Ba₂Au₃ZnGa₄ (P-4m2) by r2SCAN => n(Ga 4s) per atom summed over filled states 1.5, barycentre of the filled part of the Ga 4s band referenced to the Fermi energy -6.03 eV, n(Ga 4p) per atom summed over filled states 2.6, barycentre of the filled part of the Ga 4p band referenced to the Fermi energy -2.64 eV